First-principles data

Within HSE06, an N dangling bond (backed by three Ga) with added H near the interface of SiO2 on the polar faces of Al0.25Ga0.75N (interface 2 (SiO2 on N-polar Al0.25Ga0.75N(000-1)), 1.1 Å into the Al0.25Ga0.75N) (remark: one site in one model; a lower structure may be missing; not checked against measurements) is found to have a binding energy (positive if bound) relative to interstitial H 4.8 Å into the Al0.25Ga0.75N (Fermi level at mid-gap of Al0.25Ga0.75N) of 3.16 eV and a binding energy (positive if bound) relative to interstitial H 4.8 Å into the Al0.25Ga0.75N (Fermi level at the CBM of Al0.25Ga0.75N) of 1.75 eV.
An O atom (bonded to 2 Ga and 1 Zn; 3.56 Å from the defect) at interstitial H (charge -1; as a hydroxyl; nearest metals Ga at 2.5 Å, Ga at 2.6 Å, Ga at 2.9 Å, Ga at 3.0 Å and Zn at 3.2 Å) in amorphous 1:2:1 indium-gallium-zinc oxide was studied in LAK on r2SCAN geometries (remark: such values missed their lab check; a learned potential made the glass; metals trap two of the electrons, and in HSE06 such forms are almost never as stable as charge +1), where its NQCC C_Q for ¹⁷O equals 4.76 MHz.
Within LAK on r2SCAN geometries, a Ga atom (bonded to 4 O; 2.85 Å from the defect) at interstitial H (charge +1; as a hydroxyl; nearest metals Ga at 2.3 Å, Zn at 2.6 Å, Ga at 2.9 Å, In at 3.1 Å and Ga at 3.2 Å) in amorphous 2:2:1 indium-gallium-zinc oxide (remark: such values missed their lab check; a learned potential made the glass; includes a lasting rearrangement of the glass) is found to have a ⁷¹Ga NMR quadrupolar coupling parameter C_Q of -18.8 MHz.
Within rev-vdW-DF2//r2SCAN+rVV10, (2,4-dimethylpentadienyl)(ethylcyclopentadienyl)ruthenium adsorbed on a full inhibitor layer of butanethiol (bound by BuSH → C4H9S* + ½ H2; 5.6 per nm²) on clean (100) surface of TiN (cell footprint 1.78 nm²) (remark: not checked against measurements; the reference layer relaxed to a lower form) is found to have an adsorption energy for molecular (undissociated) adsorption, negative if favourable of -0.40 eV.
Mo(NH)(OH) adsorbed on Mo/N-terminated β-Mo2N(001) was studied in rev-vdW-DF2, where its Bader net charge Q_ads equals -0.60 e, its work function shift on adsorption at 1 adsorbate per 1.08 nm² equals -0.42 eV and its maximum harmonic vibrational wavenumber of the adsorbate equals 3639 cm⁻¹.
P substituting for Si at the (101) twin boundary in MnP-type NiSi (one solute atom per 1.01 nm²) was studied in PBEsol (remark: not checked against measurements), where its lowest segregation energy, referenced to a substitutional site in bulk NiSi (negative values favour segregation) equals -0.21 eV.
an isolated pair of neutral Na and Tl atoms (lowest electronic state found, relative to the separate atoms) was studied in scalar-relativistic MP2 (remark: not checked against measurements), where its interaction energy at a separation of 0.5 Å equals 1361.7 eV.
atomic nitrogen adsorbed on molybdenum (110) with boron preadsorbed at 23.2 atoms/nm² (1.12 nm² of surface per periodic cell) was studied in rev-vdW-DF2, where its minimum adsorbate–surface N–B distance equals 1.33 angstrom and its minimum adsorbate–surface N–Mo distance equals 2.17 angstrom.
a pair of neutral C and Os atoms in vacuum (lowest-lying state found, central collision (b = 0), energy in the centre-of-mass frame) was studied in scalar-relativistic MP2 (remark: not checked against measurements; lacks spin-orbit coupling, which matters here), where its r_min(E = 1 eV) equals 1.268 angstrom, its r_min(E = 3 eV) equals 1.238 angstrom, its r_min(E = 10 eV) equals 1.158 angstrom, its r_min(E = 30 eV) equals 1.025 angstrom and its r_min(E = 100 eV) equals 0.834 angstrom.
Within PBEsol, the band of the wag of NH2 bonded to Mo (mixed with the Mo-N stretch of NH2 bonded to Mo; one mode per cell) at the reacting site after the step O-MoCl4* + NH3 → O-MoCl3(NH2)* + HCl (earlier: MoCl5 binds at O-H and loses Cl as HCl) on α-cristobalite SiO2(101) with 4.9 single silanols per nm² (1.6 nm² cell) (remark: such values missed their lab check in r2SCAN+rVV10; the product may have lower forms; less sure, as it couples to atoms that were held) is found to have a harmonic frequency of 701 cm⁻¹.
Within ωB97M-V//PBE0-D3(BJ), the gas-phase reaction AsH2Et → AsH + C2H6 (remark: not checked against measurements) is found to have an enthalpy of reaction at 298 K of 119.8 kJ/mol, a Gibbs free energy change of the reaction at 298 K and 1 bar of 80 kJ/mol, a Gibbs free energy change of the reaction at 500 K and 1 bar of 53 kJ/mol and a Gibbs free energy change of the reaction at 700 K and 1 bar of 27 kJ/mol.
Within transition-state theory on optB88-vdW//r2SCAN+rVV10, HfCl4 adsorbed on a full inhibitor layer of trimethoxy(propyl)silane (bound by Si(nPr)(OMe)3 → SiC6H15O3* + ½ H2; 1.8 per nm²) on pristine Pt(111) (cell footprint 1.67 nm²) (remark: not checked against measurements; with estimated vibrations) is found to have an Arrhenius activation energy of molecular desorption at 250 °C of 1.26 eV, a log10 of the rate coefficient for molecular desorption in s⁻¹ at 150 °C of 1.1, a log10 of the rate coefficient for molecular desorption in s⁻¹ at 250 °C of 4.0 and a log10 of the rate coefficient for molecular desorption in s⁻¹ at 350 °C of 5.9.